DFT results

InGaZnO4 in a low-density amorphous state at 5.24 g/cm³, 11 O atoms (those within 4 Å of the defect) at interstitial H (charge -1; as H on metal; nearest metals In at 1.9 Å, In at 2.1 Å, Ga at 3.1 Å, Zn at 3.3 Å and Zn at 3.5 Å) / r²SCAN (remark: not checked against measurements; a learned potential made the glass; usually not the lowest form at this charge; without the cell's charged background, about 0.2 eV higher per unit of positive charge) / mean initial-state O 1s core-level shift (CLS) in binding energy vs. the same atoms without the defect: -0.19 eV